{"formula": "CaNiN", "sg": "P42/mmc", "case": "P substituting for N, 1 in 8", "xc": "mBEEF", "N(E) within ~0.4 eV of E_F [states/eV per atom]": 0.487}
{"formula": "FeAl", "sg": "Pm-3m", "case": "Ir substituting for Fe, 1 in 16", "xc": "rMS-RPBEl", "remark": "doubtful", "N(E) within ~0.4 eV of E_F [states/eV per atom]": 0.691, "spin polarization near E_F [%]": -39.23, "net spin magnetization integrated over the cell [μB]": 8.881, "maximum local spin moment [μB]": 1.752}
{"formula": "W2Ru3Co3", "sg": "P-6m2", "case": "V substituting for W (site 2 of 2), 1 in 6", "xc": "TM", "N(E) within ~0.4 eV of E_F [states/eV per atom]": 0.982}
{"formula": "Ca2AgAl7", "sg": "P-4m2", "case": "Li substituting for Ag, 1 in 4", "xc": "r2SCAN+SOC", "N(E) within ~0.4 eV of E_F [states/eV per atom]": 0.241}
{"formula": "Y5Si3", "sg": "P63/mcm", "xc": "hybrid DFT (HSE06)", "N(E) within ~0.4 eV of E_F [states/eV per atom]": 0.434}
{"formula": "MnCoPt₆Pd₂Ni₂", "sg": "Pm, No. 6", "xc": "hybrid DFT (HSE06)", "N(E) within ~0.4 eV of E_F [states/eV per atom]": 0.414, "spin polarization near E_F [%]": -16.37, "maximum local spin moment [μB]": 4.250}
{"formula": "Sr2MgGa7", "sg": "P-4m2", "xc": "DFT (r2SCAN)", "N(E) within ~0.4 eV of E_F [states/eV per atom]": 0.237}
{"formula": "Ag₂Cu", "sg": "P3m1, No. 156", "xc": "r2SCAN+D3(BJ)-ATM+SOC", "N(E) within ~0.4 eV of E_F [states/eV per atom]": 0.261}
{"formula": "Mg₂Y₃Sc", "sg": "P4/mmm, No. 123", "xc": "N12", "N(E) within ~0.4 eV of E_F [states/eV per atom]": 1.401}
{"formula": "TiS", "sg": "P6̄m2, No. 187", "xc": "DFT (LDA)", "N(E) within ~0.4 eV of E_F [states/eV per atom]": 0.376}
{"formula": "CdHgZn2Sn4Sb8", "sg": "C2", "xc": "hybrid DFT (HSE06)", "N(E) within ~0.4 eV of E_F [states/eV per atom]": 0.094}
{"formula": "MgCu9In2", "sg": "C2/m", "case": "neutral In-on-Cu antisite (site 3 of 3), 36-atom cell", "xc": "WC", "N(E) within ~0.4 eV of E_F [states/eV per atom]": 0.358}
{"formula": "Nb₄WCr₃N₄", "sg": "P4mm, No. 99", "case": "neutral vacancy on the Nb sublattice (site 2 of 4), 48-atom cell", "xc": "r2SCAN-L", "N(E) within ~0.4 eV of E_F [states/eV per atom]": 0.418}
{"formula": "Ti₄Nb₄Si₅Ge₃", "sg": "Pm, No. 6", "case": "As replacing Si (site 3 of 5), 1 in 10", "xc": "DFT (r2SCAN)", "N(E) within ~0.4 eV of E_F [states/eV per atom]": 0.510}
{"formula": "Ti2CAs", "sg": "R-3m", "case": "Nb substituting for Ti, 1 in 14", "xc": "r2SCAN+rVV10", "N(E) within ~0.4 eV of E_F [states/eV per atom]": 0.524}
{"formula": "Ba₂Nb₅O₉", "sg": "P4/mmm, No. 123", "case": "Ta replacing Nb (5-fold site), 1 in 10", "xc": "HISS", "N(E) within ~0.4 eV of E_F [states/eV per atom]": 0.108}
{"formula": "YFePdSi₂", "sg": "I4̄m2, No. 119", "case": "neutral Fe self-interstitial, 25-atom cell", "xc": "HSEsol", "N(E) within ~0.4 eV of E_F [states/eV per atom]": 0.284}
{"formula": "Ca3PdIn3Ge2", "sg": "P31m", "xc": "r2SCAN+SOC", "remark": "doubtful: the k-mesh, or the interpolation on it, may be too coarse", "N(E) within ~0.4 eV of E_F [states/eV per atom]": 0.311}
{"formula": "cubic perovskite SrFeO₃", "sg": "Pm3̄m, No. 221", "xc": "r2SCAN+rVV10", "N(E) within ~0.4 eV of E_F [states/eV per atom]": 0.165, "spin polarization near E_F [%]": 11.13, "maximum local spin moment [μB]": 3.290, "observed": "ordered moment = 2.7 μB (cubic perovskite, for Fe, spiral order, near-stoichiometric oxygen)"}
{"formula": "ZrIrGa₅", "sg": "P4/mmm, No. 123", "case": "Ge replacing Ga (12-fold site), 1 in 20", "xc": "optB88-vdW", "N(E) within ~0.4 eV of E_F [states/eV per atom]": 0.398}
{"formula": "Ca₂Au₂PSb", "sg": "P3m1, No. 156", "xc": "SOGGA11", "remark": "doubtful", "N(E) within ~0.4 eV of E_F [states/eV per atom]": 0.263}
{"formula": "NbWS₃Se", "sg": "Pm, No. 6", "case": "neutral vacancy on the Nb sublattice, 36-atom cell", "xc": "GFN1-xTB (tight binding)", "N(E) within ~0.4 eV of E_F [states/eV per atom]": 0.551}
{"formula": "Zr₂Rh₂Au", "sg": "P4/mbm, No. 127", "xc": "DFT (r2SCAN)", "N(E) within ~0.4 eV of E_F [states/eV per atom]": 0.643}
{"formula": "TaNbRu6", "sg": "I4/mmm", "xc": "HSEsol", "N(E) within ~0.4 eV of E_F [states/eV per atom]": 0.873}